{"compound": "NiAs-type scandium monotelluride(10-10) surface", "method": "RPBE", "adsorption energy of atomic hydrogen at the GGA-RPBE level [eV]": -0.39, "DFT-RPBE OH adsorption energy [eV]": -1.75, "RPBE adsorption energy difference ΔE_H − ΔE_OH [eV]": 1.36}
{"compound": "TiSnS2", "space_group": "R-3m", "system": "neutral Sn vacancy, Sn-rich", "method": "r2SCAN meta-GGA", "formation energy E_f [eV]": 0.30}